formula & symmetry & case & theory & remark & result \\
\hline
β-gallium sesquioxide & C2/m & vacant O lattice site, 4-fold coordinated O site, charge state 0, defect density 1e20 cm^-3 & r2SCAN + T-matrix and Boltzmann transport & this method missed its lab check; the longest shear waves are probably too slow; a lower structure may have been missed; this charge state may not be the stable one & mean phonon-defect scattering rate (1 THz) 0.67 ns⁻¹ \\
α-cristobalite SiO2(101) surface with 4.9 single silanol groups per nm² & - & band of the rock of CH2 bonded to C and Si (mixed with the rock of CH3 bonded to C; rock of CH2 bonded to two C; one mode per cell) at the reacting site after the step O-H* + Si(nPr)Cl3 → O-Si(nPr)Cl2* + HCl, cell covering 1.6 square nanometres & DFT-PBEsol & not checked against measurements; the product may have lower forms; rough, from few k-points & infrared intensity (per cell, summed over both in-plane directions) 15 km/mol \\
Cl-covered Ge(111) with one adatom bound to each topmost Ge & - & etch step (*Ge)3GeCl + MeOH(g) → (*Ge)3Ge(OCH3) + HCl(g) (MeOH replacing Cl), computational cell spanning 1.25 nm² in the surface plane & r2SCAN+rVV10 & - & change in the cell's outward dipole (at the transition state, from the surface before the step) 0.27 e Å; Hirshfeld charge of the reacting Ge atom (at the transition state) 0.17 e; Hirshfeld charge of the reacting Cl atom (at the transition state) -0.21 e; Hirshfeld charge of the reacting O atom (at the transition state) -0.12 e; Hirshfeld charge of the reacting H atom (at the transition state) 0.10 e; change in the cell's outward dipole (after the step, with any gaseous product gone, from the surface before the step) 0.17 e Å \\
bare Ru(0001) surface & - & reaction Si(nBu)(OH)3 → C4H11O3Si* + H* (by O-H scission; Si(nBu)(OH)3 = butyltrihydroxysilane), cell footprint 1.01 nm² & r2SCAN+rVV10 & - & O-H distance at the transition state (a bond that the reaction breaks) 1.32 Å; lower bound on the transition state's imaginary frequency 1298 cm-1; zero-point correction to the transition-state energy (relative to the separated reactants) -0.25 eV \\
gas-phase dissociative electron attachment e⁻ + Ge(OH)(Me-amd) → Ge(OH) + Me-amd⁻ & - & Me-amd: N,N'-dimethylacetamidinato & PBE0-D3(BJ)//ωB97X-D3(BJ) & not checked against measurements & thermochemical threshold energy at 0 K 2.03 eV \\
a C vacancy near the interface of SiO2 on the polar faces of 4H-SiC & - & 5.8 Å into the 4H-SiC from interface 2, the C face, (000-1), of 4H-SiC against SiO2, at a site bonded to 4 Si & hybrid DFT (HSE06) & one site in one model; this method missed its lab check & transition level above valence band of 4H-SiC (+2/+1) 1.58 eV; transition level below conduction band of 4H-SiC (+2/+1) 1.55 eV; transition level above valence band of amorphous SiO2 (+2/+1) 4.02 eV; transition level below conduction band of amorphous SiO2 (+2/+1) 3.45 eV; transition level above valence band of 4H-SiC (+1/0) 1.68 eV; transition level below conduction band of 4H-SiC (+1/0) 1.46 eV \\
pair of bare W(110) and, as its reference, amorphous SiO2 with 4.1 OH/nm² & - & initial uptake of (2,4-dimethylpentadienyl)(ethylcyclopentadienyl)ruthenium with no inhibitor, gas-phase precursor at a pressure of 10 Pa & transition-state theory on optB88-vdW//r2SCAN+rVV10 (no better than guessing on published processes) & r2SCAN+rVV10 missed its lab check on sticking probabilities; first steps on ideal surfaces, not a film's selectivity; one patch of a glass that a learned potential made; the limits are for a further step that takes 1 s or no time; the slab has a lower form; this approach missed its lab check on selectivity; uptake on SiO2 is rough; uptake on W(110) may be too high & lower limit of log10 of the uptake rate on W(110) over that on SiO2 (150 °C) 0.0; upper limit of log10 of the uptake rate on W(110) over that on SiO2 (150 °C) 4.3 \\
gaseous GeMe3 & - & - & ωB97M-V//PBE0-D3(BJ) & - & ground-state spin multiplicity 2 \\
second TS in the Si-Ge bond-breaking reaction of the SiGe model cluster SiH(OH)2-GeH3 with HF2⁻(aq) & - & 3 further explicit waters, etchant at 1 mol/L, associative path; at this point: Si-Ge breaks & ωB97M-V/SMD//B3LYP-D4 & - & Si-Ge Wiberg bond order (bond to the leaving group) 0.32; intrinsic atomic orbital charge on the central Si 1.61 e; intrinsic atomic orbital charge on the leaving Ge -0.30 e \\
Ti substituting for one Si atom at a depth of 2.6 Å in Si-terminated RhSi(011) (MnP structure) & - & b < a < c setting & r2SCAN+rVV10 on rescaled rev-vdW-DF2 geometries & the same calculation in rev-vdW-DF2 missed its lab check on pure metals & substitution energy (Ti taken from solid Ti, Si returned to solid Si) 0.31 eV; segregation energy (from the like site 4.2 Å deep, negative if this site is favored) -0.82 eV \\
non-crystalline In–Ga–Zn oxide with [In]:[Ga]:[Zn] = 4:2:3 & - & O atom (bonded to 1 In, 1 Ga and 1 Zn at 1.79 to 2.03 Å), melt-quench model no. 6, without defects & DFT (r2SCAN) & such values missed their lab check; a learned potential made the glass & quadrupole coupling C_Q of ¹⁷O 5.86 MHz; field-gradient asymmetry η 0.32 \\
post-reaction complex of the ligand exchange PtCl2(CO)2 + Al(CH3)3 → Pt(CH3)Cl(CO)2 + Al(CH3)2Cl in the gas phase & - & multiplicity = 1 & ωB97X-D3(BJ) & - & entropy at 298 K and 1 bar relative to the separated reactants -168.3 J/(mol K); Cl-Al distance (additional bond between the two reactants) 2.39 Å; Cl-Al Mayer bond order (additional bond between the two reactants) 0.50; total Hirshfeld charge on the first reactant's atoms 0.14 e \\
amorphous-phase InGaZnO4 & - & O atom (bonded to 1 In, 2 Ga and 1 Zn; 3.50 Å from the defect) at interstitial H (charge +1; as a hydroxyl; nearest metals Zn at 2.2 Å, Zn at 2.4 Å, Zn at 2.7 Å, In at 2.7 Å and In at 2.9 Å) & LAK on r2SCAN geometries & such values missed their lab check; a learned potential made the glass; the sign means little, as η is near 1 & quadrupole coupling C_Q of ¹⁷O -3.50 MHz \\
CH3CHC* on N/Ti-terminated TiN(100) & - & - & rev-vdW-DF2 & - & net Bader charge on the adsorbate -0.19 e; work function change on adsorption (one adsorbate per 1.07 nm²) 0.10 eV; highest harmonic wavenumber of the adsorbate 3006 cm-1 \\
non-crystalline In–Ga–Zn oxide with [In]:[Ga]:[Zn] = 3:1:2 & - & In atom (with a share of the trapped electrons; neighbours O at 2.22, 2.25, 2.28 and 2.35 Å; nearest metal In at 3.03 Å; 1.52 Å from the defect) at an O vacancy (charge 0; the missing O was bonded to 2 In and 1 Ga; nearest metals In at 1.5 Å, In at 1.6 Å, Ga at 2.9 Å, Ga at 3.1 Å and In at 3.4 Å) & HSE06 on r2SCAN geometries & such values missed their lab check, which had only other elements; a learned potential made the glass; it may ionize in a larger cell; includes a lasting rearrangement of the glass & quadrupole coupling C_Q of ¹¹⁵In -231 MHz; field-gradient asymmetry η 0.53 \\
monoclinic HfO2 & P21/c & interstitial H next to interstitial N, in its lowest form at each charge & hybrid DFT (HSE06) & the pair may not be bound; the supercell may bias an open shell's anisotropy; not checked against measurements & change in formation energy at a hydrostatic volume change of -1.5% (charge +3, Fermi level at the valence band top) 133 meV; change in formation energy at a hydrostatic volume change of +1.5% (charge +3, Fermi level at the valence band top) -176 meV; change in formation energy at -2% biaxial strain in the (001) plane (charge +3, Fermi level at the valence band top) 117 meV; change in formation energy at +2% biaxial strain in the (001) plane (charge +3, Fermi level at the valence band top) -252 meV; change in formation energy at -1% strain under uniaxial stress along [100] (charge +3, Fermi level at the valence band top) -16 meV; change in formation energy at +1% strain under uniaxial stress along [100] (charge +3, Fermi level at the valence band top) 8 meV \\
one Mg atom on free-standing pristine monolayer h-BN & - & - & HSE06+rVV10 on r2SCAN+rVV10 geometries & the same calculation in r2SCAN+rVV10 missed its lab check & binding energy (at its deepest site, against the free atom, positive if bound) 0.16 eV; energy relative to the free atom (at the transition state for passing through) 6.81 eV \\
tetragonal ZrCo2Si2 & I4/mmm & - & r2SCAN + Boltzmann transport & this method missed its lab check & phonon-limited resistivity at 673 K (along a) 44.2 μΩ cm; phonon-limited resistivity at 673 K (along c) 18.6 μΩ cm; phonon-limited resistivity at 673 K (averaged over directions) 30.3 μΩ cm \\
the gas-phase dissociative electron attachment e⁻ + WMe6 → WMe5⁻ + CH3 & - & - & PBE0-D3(BJ)//ωB97X-D3(BJ) & not checked against measurements & thermochemical threshold energy at 0 K 0.64 eV \\
gaseous SiCl3(NSi2H6)⁺ & - & doublet, cation of: trichloro(disilylamino)silane & ωB97X-D3(BJ) & - & zero-point energy 1.713 eV \\
clean Si0.5Ge0.5(001)-2×1 & - & band of the Si-H stretch of SiH bonded to two Ge and Si (one mode per cell) at the reacting site after the step SiH2Cl2(g) → SiHCl2* + H* (at the two atoms of one dimer (bare Si and bare Si)), cell covering 2.5 square nanometres & DFT-PBEsol & the product may have lower forms & mean length of the stretching bonds 1.507 Å \\
NiSi(010) (clean surface, Pnma indexing, b = shortest axis) & - & W atom (bonded to O and 4 Cl, and to Si and Ni of the surface) of intact adsorbed WOCl4, θ = 0.89 nm⁻² & PBEsol ΔSCF on r2SCAN+rVV10 geometries & its lab check passed, but had no case like this; the thin slab distorts; the surface is metastable, as it has a lower form; its calibration, in a metal, may not carry over; at best metastable, as a reacted form is lower; less sure for a transition metal in a compound & core-level W 4f7/2 binding energy (from the Fermi level, calibrated to one measured line) 32.54 eV \\
non-crystalline In–Ga–Zn oxide with [In]:[Ga]:[Zn] = 1:4:1 & - & Ga atom (bonded to 5 O; 3.92 Å from the defect) at an O vacancy holding two H (charge +2; as one H on metal and a hydroxyl; the missing O was bonded to 1 In and 2 Ga; nearest metals Ga at 1.6 Å, Ga at 2.0 Å, In at 2.6 Å, Ga at 3.2 Å and Ga at 3.3 Å) & DFT (r2SCAN) & such values missed their lab check; a learned potential made the glass & quadrupole coupling C_Q of ⁷¹Ga -9.8 MHz; field-gradient asymmetry η 0.50 \\
H2S adsorbed on bare Rh(111) & - & coverage 1.01 per nm², intact & rev-vdW-DF2 & at best metastable, as a reacted form is lower in r2SCAN+rVV10 & shortest bond from adsorbate S to surface Rh 2.27 Å \\
bare Mo(110) & - & reaction MoO2Cl2 → MoOCl2* + O* at a full inhibitor layer of butylamine (bound by BuNH2 → C4H10N* + ½ H2; 5.9 per nm²), less one molecule per cell,, 1.54 nm² cell & r2SCAN+rVV10 & - & reacting Mo-O distance at the transition state (shorter of two) 2.10 Å; reacting Mo-O distance at the transition state (longer of two) 2.70 Å \\
a-Ga-Zn-O (cation ratio Ga:Zn = 1:5) & - & O atom (bonded to 1 Ga and 2 Zn; 2.16 Å from the defect) at interstitial H (charge +1; as a hydroxyl; nearest metals Zn at 2.4 Å, Zn at 2.5 Å, Zn at 2.5 Å, Zn at 2.6 Å and Zn at 2.6 Å) & LAK on r2SCAN geometries & such values missed their lab check; a learned potential made the glass & quadrupole coupling C_Q of ¹⁷O 4.72 MHz \\
tetragonal (P42/nmc) ZrO2 with Ce on 12.5% of the cation sites, with the dopants filling adjacent cation planes in turn, normal to the polar phase's b axis & - & stress-free, Zr28Ce4O64 cell & r2SCAN+rVV10 & not checked against measurements & theoretical band gap (counting any defect levels) 2.62 eV \\
the first intermediate in the aqueous cleavage of the Si-N bond of Si(NH2)3-NH2 (a cluster model of silicon nitride) by water & - & 3 further explicit waters, in pure water, associative path; at this point: adduct & B3LYP-D4/C-PCM & - & Si-N distance (bond to the leaving group) 1.761 Å; Si-O distance (new bond) 1.734 Å; angle between the new bond and the bond to the leaving group 97 degrees \\
4H-carborundum & P63mc & Mo_Si, at the k site of Si, total magnetic moment 2 μ_B for q = 0 and 3 μ_B for q = -1 & HISS + one-dimensional multiphonon theory with HSE06 coupling & the spin is unsure; depends on where the coupling is taken; such values missed their lab check badly, and real capture can be far faster & direct multiphonon capture cross-section at 300 K (electron capture at charge 0) 5.9e-15 cm² \\
AlN(10-10) surface with one NH2 bonded to each topmost Al atom and one H to each topmost N atom & - & reaction N-AlEt2* + H → N-AlEt(CH2CH2)* + H2 (hydrogen abstraction by a radical; following N-H* + AlEt3 → N-AlEt2* + C2H6; the grafted Al is bonded to one N and one NH2 of the surface), calculated in a cell of 0.93 square nanometers & rev-vdW-DF2//r2SCAN+rVV10 & not checked against measurements & reaction energy (from the separated reactants to the separated products) -0.56 eV; reaction energy (from the separated reactants to the adsorbed products, before desorption) -0.65 eV; desorption energy of the gaseous product 0.08 eV \\
amorphous TiO2 surface bearing 4.1 OH groups per nm² & - & reaction Ru(tmm)(CO)3 → Ru(tmm)(CO)2* + CO (Ru(tmm)(CO)3 = tricarbonyl(trimethylenemethane)ruthenium) at a full inhibitor layer of aniline (bound by aniline + OH* → C6H6N* + H2O; 2.7 per nm²), lateral cell area 1.46 nm², under 10 Pa of gas & transition-state theory on rev-vdW-DF2//r2SCAN+rVV10 & not checked against measurements; from a constrained structure, not a true saddle; one patch of a glass that a learned potential made; with estimated vibrations & log10 of the rate constant of the reaction from the adsorbed state in s⁻¹ (250 °C) -3.7 \\
non-crystalline In–Ga–Zn oxide with [In]:[Ga]:[Zn] = 2:1:1 & - & Zn atom (bonded to 4 O at 1.90 to 2.16 Å), melt-quench model no. 5, without defects & LAK on r2SCAN geometries & such values missed their lab check; a learned potential made the glass & quadrupole coupling C_Q of ⁶⁷Zn -26.6 MHz \\